| Formula | Space group | Case | Method | Result |
|---|---|---|---|---|
| (10-11)-oriented rhombohedral V5Co8 surface | R-3m | slab thickness = 3.9 Å | DFT-PBEsol | work function 4.6 eV |
| cubic MgTiAuAg | F-43m | - | DFT-r2SCAN | volume 17 Å³ per atom |
| monoclinic AgP3O8 | C2/m | - | DFT-HSE06 | shortest distance between two atoms 1.473 Å |
| (11-20)-oriented rhombohedral KZn4P3 surface | R-3m | slab thickness = 8.0 Å | DFT-r2SCAN | surface energy 0.5 J/m² |
| rhombohedral Ba8Sr6Ir | R-3 | - | PET-OMAD-S (machine-learned potential) | bulk modulus 10 GPa |
| cubic BaSnS3 | Pm-3m | - | DFT-r2SCAN | density of states within about 0.4 eV of the Fermi level 0.390 states/eV per atom |
| B2 IrAl | - | gold-for-iridium substitution, 1 out of 16 | DFT-r2SCAN | density of states within about 0.4 eV of the Fermi level 0.336 states/eV per atom |
| tetragonal MnFe6PtNi2 | P4mm | - | DFT-HSE06 | density of states within about 0.4 eV of the Fermi level 0.417 states/eV per atom; spin polarisation near the Fermi level -45.76 %; largest spin moment on one atom 3.962 μB |
| tetragonal WPt6Ni | P4/mmm | gold-for-platinum substitution (next to 8 Pt and 4 W), 1 out of 24 | DFT-HSE06 | density of states within about 0.4 eV of the Fermi level 0.436 states/eV per atom; spin polarisation near the Fermi level -17.82 %; net spin moment of the cell 5.133 μB; largest spin moment on one atom 1.032 μB |
| orthorhombic SrCo2Ga5 | Immm | - | HSE12 | density of states within about 0.2 eV of the Fermi level 0.378 states/eV per atom |
| tetragonal Ti2Ir2CoCuAl2 | P-4m2 | neutral copper vacancy, 32-atom supercell, referenced to the pure elements | PET-OMat-S (machine-learned potential) | formation energy 0.3 eV |
| monoclinic Co2Zr3Si4 | C2/m | - | DFT-r2SCAN | density of states within about 0.4 eV of the Fermi level 0.566 states/eV per atom |